Simulation summary

altaite (PbTe) | r2SCAN+rVV10 | lattice thermal conductivity along a at 300 K by the Boltzmann equation in r2SCAN: 1.77 W/(m K) | lattice thermal conductivity along b at 300 K by the Boltzmann equation in r2SCAN: 1.77 W/(m K) | lattice thermal conductivity along c at 300 K by the Boltzmann equation in r2SCAN: 1.77 W/(m K) | free path beyond which half of the heat is carried at 300 K by the Boltzmann equation in r2SCAN: 4.8 nm | mean lattice thermal conductivity with one isotope of each element at 300 K by the Boltzmann equation in r2SCAN: 1.78 W/(m K) | share of the heat-carrying phonons' scattering that is by four-phonon collisions at 300 K by the Boltzmann equation in r2SCAN: 20.0 % [measured: thermal conductivity 2.3 W/(m K) (altaite, 298 K)]
Ca2MoO5 [C2] | r2SCAN | lattice thermal conductivity along a at 300 K by the Boltzmann equation in r2SCAN: 5.92 W/(m K) | lattice thermal conductivity along b at 300 K by the Boltzmann equation in r2SCAN: 3.86 W/(m K) | lattice thermal conductivity along c at 300 K by the Boltzmann equation in r2SCAN: 6.18 W/(m K) | free path beyond which half of the heat is carried at 300 K by the Boltzmann equation in r2SCAN: 27.5 nm | mean lattice thermal conductivity with one isotope of each element at 300 K by the Boltzmann equation in r2SCAN: 4.97 W/(m K) | share of the heat-carrying phonons' scattering that is by four-phonon collisions at 300 K by the Boltzmann equation in r2SCAN: 8.9 %
ZnAl4ON4 [Cmc21] | r2SCAN | lattice thermal conductivity along a at 300 K by the Boltzmann equation in r2SCAN: 57.12 W/(m K) | lattice thermal conductivity along b at 300 K by the Boltzmann equation in r2SCAN: 23.33 W/(m K) | lattice thermal conductivity along c at 300 K by the Boltzmann equation in r2SCAN: 55.77 W/(m K) | free path beyond which half of the heat is carried at 300 K by the Boltzmann equation in r2SCAN: 74.1 nm | mean lattice thermal conductivity with one isotope of each element at 300 K by the Boltzmann equation in r2SCAN: 47.09 W/(m K) | share of the heat-carrying phonons' scattering that is by four-phonon collisions at 300 K by the Boltzmann equation in r2SCAN: 4.0 %
Bi4O4I3Cl [Amm2] | r2SCAN+rVV10 | lattice thermal conductivity along a at 300 K by the Boltzmann equation in r2SCAN: 2.88 W/(m K) | lattice thermal conductivity along b at 300 K by the Boltzmann equation in r2SCAN: 2.47 W/(m K) | lattice thermal conductivity along c at 300 K by the Boltzmann equation in r2SCAN: 0.37 W/(m K) | free path beyond which half of the heat is carried at 300 K by the Boltzmann equation in r2SCAN: 16.4 nm | mean lattice thermal conductivity with one isotope of each element at 300 K by the Boltzmann equation in r2SCAN: 1.91 W/(m K) | share of the heat-carrying phonons' scattering that is by four-phonon collisions at 300 K by the Boltzmann equation in r2SCAN: 12.0 %
CaIn2Se4 [Cccm] | r2SCAN+rVV10 | lattice thermal conductivity along a at 300 K by the Boltzmann equation in r2SCAN: 1.95 W/(m K) | lattice thermal conductivity along b at 300 K by the Boltzmann equation in r2SCAN: 0.92 W/(m K) | lattice thermal conductivity along c at 300 K by the Boltzmann equation in r2SCAN: 0.89 W/(m K) | free path beyond which half of the heat is carried at 300 K by the Boltzmann equation in r2SCAN: 15.3 nm | mean lattice thermal conductivity with one isotope of each element at 300 K by the Boltzmann equation in r2SCAN: 1.26 W/(m K) | share of the heat-carrying phonons' scattering that is by four-phonon collisions at 300 K by the Boltzmann equation in r2SCAN: 9.2 %
CsRb2VTe4 [Cmc21] | r2SCAN+rVV10 | lattice thermal conductivity along a at 300 K by the Boltzmann equation in r2SCAN: 0.30 W/(m K) | lattice thermal conductivity along b at 300 K by the Boltzmann equation in r2SCAN: 0.31 W/(m K) | lattice thermal conductivity along c at 300 K by the Boltzmann equation in r2SCAN: 0.39 W/(m K) | free path beyond which half of the heat is carried at 300 K by the Boltzmann equation in r2SCAN: 8.5 nm | mean lattice thermal conductivity with one isotope of each element at 300 K by the Boltzmann equation in r2SCAN: 0.34 W/(m K) | share of the heat-carrying phonons' scattering that is by four-phonon collisions at 300 K by the Boltzmann equation in r2SCAN: 11.0 %
CuBe18BSe20 [P2] | r2SCAN | lattice thermal conductivity along a at 300 K by the Boltzmann equation in r2SCAN: 30.88 W/(m K) | lattice thermal conductivity along b at 300 K by the Boltzmann equation in r2SCAN: 16.14 W/(m K) | lattice thermal conductivity along c at 300 K by the Boltzmann equation in r2SCAN: 33.28 W/(m K) | free path beyond which half of the heat is carried at 300 K by the Boltzmann equation in r2SCAN: 152.2 nm | mean lattice thermal conductivity with one isotope of each element at 300 K by the Boltzmann equation in r2SCAN: 33.54 W/(m K) | share of the heat-carrying phonons' scattering that is by four-phonon collisions at 300 K by the Boltzmann equation in r2SCAN: 5.7 %
TmCuZnS3 [P-1] | r2SCAN+rVV10 | lattice thermal conductivity along a at 300 K by the Boltzmann equation in r2SCAN: 1.37 W/(m K) | lattice thermal conductivity along b at 300 K by the Boltzmann equation in r2SCAN: 1.47 W/(m K) | lattice thermal conductivity along c at 300 K by the Boltzmann equation in r2SCAN: 1.49 W/(m K) | free path beyond which half of the heat is carried at 300 K by the Boltzmann equation in r2SCAN: 32.8 nm | mean lattice thermal conductivity with one isotope of each element at 300 K by the Boltzmann equation in r2SCAN: 1.48 W/(m K) | share of the heat-carrying phonons' scattering that is by four-phonon collisions at 300 K by the Boltzmann equation in r2SCAN: 17.6 %
Ga4Sb3As [I-42m] | r2SCAN+rVV10 | lattice thermal conductivity along a at 300 K by the Boltzmann equation in r2SCAN: 22.94 W/(m K) | lattice thermal conductivity along b at 300 K by the Boltzmann equation in r2SCAN: 22.94 W/(m K) | lattice thermal conductivity along c at 300 K by the Boltzmann equation in r2SCAN: 19.94 W/(m K) | free path beyond which half of the heat is carried at 300 K by the Boltzmann equation in r2SCAN: 255.9 nm | mean lattice thermal conductivity with one isotope of each element at 300 K by the Boltzmann equation in r2SCAN: 22.28 W/(m K) | share of the heat-carrying phonons' scattering that is by four-phonon collisions at 300 K by the Boltzmann equation in r2SCAN: 12.0 % [measured: GaAs0.25Sb0.75 (alloy, F-43m): thermal conductivity 5.8 W/(m K) (ceramic, 300 K, total, hot pressed)]
ZrMo2O8 [C2/m] | r2SCAN+rVV10 | lattice thermal conductivity along a at 300 K by the Boltzmann equation in r2SCAN: 2.08 W/(m K) | lattice thermal conductivity along b at 300 K by the Boltzmann equation in r2SCAN: 2.76 W/(m K) | lattice thermal conductivity along c at 300 K by the Boltzmann equation in r2SCAN: 1.52 W/(m K) | free path beyond which half of the heat is carried at 300 K by the Boltzmann equation in r2SCAN: 7.8 nm | mean lattice thermal conductivity with one isotope of each element at 300 K by the Boltzmann equation in r2SCAN: 2.13 W/(m K) | share of the heat-carrying phonons' scattering that is by four-phonon collisions at 300 K by the Boltzmann equation in r2SCAN: 24.0 %
CaRu2O6 [P-31m] | r2SCAN (remark: without scattering by spins) | lattice thermal conductivity along a at 300 K by the Boltzmann equation in r2SCAN: 10.54 W/(m K) | lattice thermal conductivity along b at 300 K by the Boltzmann equation in r2SCAN: 10.54 W/(m K) | lattice thermal conductivity along c at 300 K by the Boltzmann equation in r2SCAN: 4.73 W/(m K) | mean lattice thermal conductivity with one isotope of each element at 300 K by the Boltzmann equation in r2SCAN: 8.76 W/(m K) | lattice thermal conductivity in its best direction at 300 K by the Boltzmann equation in r2SCAN: 10.54 W/(m K)
BeTe [P63mc] | r2SCAN+rVV10 | lattice thermal conductivity along a at 300 K by the Boltzmann equation in r2SCAN: 62.94 W/(m K) | lattice thermal conductivity along b at 300 K by the Boltzmann equation in r2SCAN: 62.94 W/(m K) | lattice thermal conductivity along c at 300 K by the Boltzmann equation in r2SCAN: 47.22 W/(m K) | free path beyond which half of the heat is carried at 300 K by the Boltzmann equation in r2SCAN: 147.3 nm | mean lattice thermal conductivity with one isotope of each element at 300 K by the Boltzmann equation in r2SCAN: 110.43 W/(m K) | share of the heat-carrying phonons' scattering that is by four-phonon collisions at 300 K by the Boltzmann equation in r2SCAN: 10.3 %